| formula | system | theory | remark | result |
|---|---|---|---|---|
| Sc,V-codoped polar orthorhombic HfO2 (Pca2₁) with 6.25% Sc and 6.25% V on the cation sites | stress-free, one quasi-random Hf28Sc2V2O64 cell, uniform polarization reversal with the polar and spacer layers swapping roles | HSE06 on r²SCAN+rVV10 geometries | another path to the same state is lower | computed band gap (at the transition state) 3.61 eV |
| antipolar orthorhombic Pbca ZrO2 with 3.12% uncompensated O vacancies on the O sites | clamped to the polar phase's (001) plane at +2% biaxial strain, in its own lowest orientation, Zr32O62 cell | HSE06 on r²SCAN+rVV10 geometries | not checked against measurements | computed band gap (counting any defect levels) 1.80 eV |
| Pca2₁ ZrO2 with 6.25% Sn on the cation sites | (001) film at +2% biaxial strain, one quasi-random Zr30Sn2O64 cell | r²SCAN | not checked against measurements | computed band gap (counting any defect levels) 4.28 eV |
| AlN in the NaCl (B1) structure containing 8.33% beryllium and 8.33% germanium on the metal sites | stress-free, one quasi-random Al40Be4Ge4N48 cell | HSE06 on r²SCAN+rVV10 geometries | this method missed its lab check | computed band gap (counting any defect levels) 4.28 eV |